Simulation summary

With r²SCAN with spin–orbit coupling, we obtain for La<sub>3</sub>Pt<sub>3</sub>Bi<sub>4</sub> [I-43d] (r2SCAN-optimized geometry) (remark: without dispersion, so weakly bound layers or chains may lie too far apart) a ρ₀ × λ, isotropic constant electron mean free path of 55.1 ×10⁻¹⁶ Ω m².
With r²SCAN+rVV10, we obtain for a free-standing ZrO<sub>2</sub> slab (parent phase: tetragonal P42/nmc, orientation: (100), cation layers: 8) ((a, b, c) = (3.6, 3.6, 5.2) Å for indexing, 2:1 F-for-O exchange on both faces, 1 O replaced per face per 37 Å² cell) (remark: not checked against measurements) a relative energy of the parent bulk polymorph, referenced to bulk monoclinic P21/c of 60.9 meV per cation.
Calculations on substoichiometric polar Pca2_1 ZrO<sub>2</sub> with uncompensated oxygen vacancies occupying 1.56% of the O sublattice (single-domain (001)-oriented film, +2% biaxial strain, Zr<sub>32</sub>O<sub>63</sub> supercell, axis 1 along the long axis, axis 3 along the polarization referenced to fluorite) with r2SCAN (remark: not checked against measurements) yield an effective piezoelectric coefficient d<sub>33</sub>,f of a clamped film along the film normal of -6.99 pm/V.
Calculations on the palladium–tin neutral-atom pair in isolation (lowest state found, E(AB) − E(A) − E(B)) with scalar-relativistic PBE0 (remark: not checked against measurements) yield an interaction energy at a separation of 0.8 Å of 635.9 eV, an interaction energy at a separation of 0.9 Å of 399.4 eV, an interaction energy at a separation of 1 Å of 257.1 eV, an interaction energy at a separation of 1.1 Å of 167.5 eV, an interaction energy at a separation of 1.2 Å of 108.6 eV and an interaction energy at a separation of 1.3 Å of 69.54 eV.
With ωB97X-D3(BJ), we obtain for gaseous Hf(tBu)(OMe)3 (name: (tert-butyl)trimethoxohafnium) a net Hirshfeld charge on the Hf atom of 0.81 e, a sum of Hirshfeld atomic charges over the CMe₃ group of -0.18 e and a stockholder (Hirshfeld) charge per MeO ligand of -0.21 e.
Calculations on MoBr<sub>2</sub> → MoBr + Br (gas phase) with B2GP-PLYP-D3(BJ)//ωB97X-D3(BJ) (remark: not checked against measurements) yield a ΔE<sub>diss</sub>(0 K) of 3.36 eV.
Calculations on the reaction SiBr* → Br* + Si* on Mo(110) precovered with 14.3 Si per nm² (1.12 nm² cell) with RPBE//rev-vdW-DF2 (remark: the surface itself rearranges; the layer rearranges into a higher form than its reference, and a lower one may exist; a lower path, on which other bonds change too, may exist) yield a reverse E<sub>a</sub> relative to isolated adsorbed products of 0.80 eV.
Calculations on the splitting of adsorbed H<sub>2</sub> into 2 adsorbed hydrogen atoms on the silicon-terminated (112) face of tetragonal MoSi<sub>2</sub> already carrying 9.7 hydrogen atoms per square nanometer (1.24 nm² surface supercell) with harmonic transition-state theory on rev-vdW-DF2 (remark: this method missed its lab check on clean surfaces' barriers; the barrier may be too high, as the path starts above the reactants' lowest state; the surface itself rearranges; the layer rearranges into a higher form than its reference, and a lower one may exist; DFT didn't follow the whole path) yield a log10(k<sub>f</sub>/s⁻¹) at 200 °C of -4.0, a log10(k<sub>f</sub>/s⁻¹) at 300 °C of -1.5, a log10(k<sub>f</sub>/s⁻¹) at 400 °C of 0.2 and a log10 of the probability of reaction per impinging gas molecule at 300 °C, provided the layer does not block it of -12.9.